Calculated properties

amorphous In-Ga oxide (In:Ga = 3:1), In atom (neighbours O at 2.08, 2.13, 2.14 and 2.16 Å; H at 1.85 Å; nearest metal In at 3.26 Å; 1.85 Å from the defect) at an O vacancy holding one H (charge +1; as H on metal; the missing O was bonded to 4 In; nearest metals In at 1.9 Å, In at 2.3 Å, In at 2.6 Å, In at 2.8 Å and In at 3.3 Å) / HSE06 ΔSCF on r2SCAN geometries (remark: not checked against measurements; a learned potential made the glass; without the cell's charged background, about 0.2 eV higher per unit of positive charge) / core-level In 3d binding-energy shift (relative to its element's mean in the defect-free film): 0.35 eV